Crystal  Space group  Case  Functional  Remark  ⁷³Ge Fermi contact hyperfine interaction [MHz]  ⁷³Ge dipolar hyperfine constant T (A∥ = a_iso + 2T) [MHz]
Ge-I  -  vanadium in an interstitial position, at the measured lattice, charge +1, spin 2, about Td symmetry, nucleus: Ge with 4 Ge at 2.45 Å, 4.71 Å from the atom with the most spin, mean of 12 alike  r2SCAN on HSE06 geometries  a mean over unlike nuclei or directions; the isotropic part lacks core polarization  -2.01  -0.02
rutile GeO₂  P4₂/mnm  Ni-on-Ge substitution, charge -2, spin 1, about D2h symmetry, nucleus: Ge with 6 O at 1.81 to 1.93 Å, 2.84 Å from the atom with the most spin, mean of 2 alike  PBEsol on HSE06 geometries  the isotropic part lacks core polarization  3.87  -0.05